Calculated properties

| compound | symmetry | case | theory | remark | result |
|---|---|---|---|---|---|
| rhombohedral SrGe2P2 | #166 | free-standing 2D crystal, thickness of 2 layers | rVV10 | - | valence band maximum below the vacuum level 4.24 eV |
| orthorhombic Li2FeAlO4 | #31 | - | WC | - | maximum local spin moment 3.560 μ_B |
| orthorhombic barium orthosilicate | #62 | vanadium substituting for Si, 1 in every 4 substituted | AK13 | - | cell spin magnetic moment 0.999 μ_B; maximum local spin moment 0.932 μ_B |
| tetragonal Zr2PdCu3In2 | #115 | - | N12 | - | electronic DOS in a window of about ±0.4 eV centered on the Fermi energy 0.296 states/eV per atom |
| Ca4IrCu | C2/c | - | LDA (VWN) | - | electronic DOS in a window of about ±0.4 eV centered on the Fermi energy 0.538 states/eV per atom |
| trigonal La2Pd6Sn | #147 | neutral interstitial La (La_i), 27-atom host supercell | PBEsol | doubtful: the average over energy may be far from the value at the Fermi level itself, and can even change the other way | electronic DOS in a window of about ±0.4 eV centered on the Fermi energy 0.505 states/eV per atom |
| MgLa3AlS7 | P63 | - | HSE06 | - | calculated largest energy gap near the Fermi level 3.364 eV; calculated energy gap between occupied and unoccupied states 3.364 eV |
| HfNbRh6 | P-6m2 | Au substituting for Rh (site 2 of 2), 1 in 18 | HSE06 | - | substitution energy 0.64 eV |
| tetragonal Au2Cu | #139 | Ag substituting for Au (AgAu), 1 in every 18 substituted | PBEsol | - | electronic DOS in a window of about ±0.4 eV centered on the Fermi energy 0.282 states/eV per atom |
| Zr4TiZn | P4/mmm | - | PBEsol | - | B0 103 GPa |
| tetragonal CaLaYAg (110) surface | #99 | t_film = 10.2 Å | r2SCAN+D3(BJ)-ATM | - | specific surface energy 0.82 J m-2 |
| tetragonal LaRhAl5 | #123 | Hg substituting for Al (HgAl) (3-fold site), 1 in every 20 substituted | PET-MAD-S 1.6 (machine-learned potential) | - | substitution energy 0.69 eV |
| hexagonal NbAu2 | #191 | Ge substituting for Au (GeAu), 1 in every 18 substituted | LDA | doubtful: it includes the strain energy of another functional's geometry | substitution energy 0.89 eV |
| cubic ZrAuCu4 | #216 | - | vdW-DF2 | - | electronic DOS in a window of about ±0.4 eV centered on the Fermi energy 0.453 states/eV per atom |
| tetragonal Ca2Co4Ge3P | #99 | neutral Ge on the P site (GeP), 40-atom host supercell | PBEsol+DMFT | - | largest local d moment surviving at long times in the paramagnet 0.244 μ_B; largest instantaneous d-electron local moment 1.383 μ_B |
| ScHf2Si2 | P4/mbm | As substituting for Si, 1 in 12 | HSE06 | - | electronic DOS in a window of about ±0.4 eV centered on the Fermi energy 0.588 states/eV per atom |